Simulation summary

PtPdCo2Si4 (Pm, #6) by GGA-PBE -> mass per unit volume 8.206 g/cc, average nearest-neighbor distance 2.326 Å, lattice constant a 5.303 Å, b lattice parameter 3.417 Å, unit-cell parameter c 5.938 Å, lattice parameter β (conventional cell) 90.78 °
IrNiGe2 (P21/m, #11) by GGA-PBEsol -> mass per unit volume 11.36 g/cc, average nearest-neighbor distance 2.408 Å, lattice constant a 5.265 Å, b lattice parameter 3.604 Å, unit-cell parameter c 6.107 Å, lattice parameter β (conventional cell) 90.09 °
Sb3Ga2P4As (R3m, #160) by GGA-PBE -> mass per unit volume 3.991 g/cc, average nearest-neighbor distance 2.506 Å, lattice constant a 3.863 Å, unit-cell parameter c 67.94 Å, mean Sb-site bond distance (CN = 4) 2.937 Å
Mo2Cu (P-3m1, #164) by GGA-PBEsol -> mass per unit volume 9.818 g/cc, average nearest-neighbor distance 2.667 Å, lattice constant a 2.690 Å, unit-cell parameter c 27.57 Å, mean Mo-site bond distance (CN = 12) 2.759 Å
alpha-gallium oxide (R-3c, #167) by GGA-PBEsol -> mass per unit volume 6.394 g/cc, average nearest-neighbor distance 1.932 Å, lattice constant a 5.006 Å, unit-cell parameter c 13.46 Å, mean Ga-site bond distance (CN = 6) 2.006 Å; vs measured: density 6.44 g/cm³ (alpha), a = 4.979, c = 13.429 Å (α (corundum type), 297 K, X-ray diffraction)
TlBiTeSe (P4/mmm) by GGA-PBE -> mass per unit volume 8.168 g/cc, average nearest-neighbor distance 3.150 Å, lattice constant a 4.455 Å, unit-cell parameter c 6.351 Å, mean Te-site bond distance (CN = 6) 3.159 Å
NbSTe (R3m, #160) by PBE+D3(BJ) -> mass per unit volume 6.446 g/cc, average nearest-neighbor distance 2.572 Å, lattice constant a 3.463 Å, unit-cell parameter c 18.79 Å, mean Nb-site bond distance (CN = 6) 2.630 Å
MgHgZnSe3 (P3m1, #156) by GGA-PBEsol -> mass per unit volume 7.069 g/cc, average nearest-neighbor distance 2.708 Å, lattice constant a 3.872 Å, unit-cell parameter c 9.541 Å, mean Se-site bond distance (CN = 6) 2.745 Å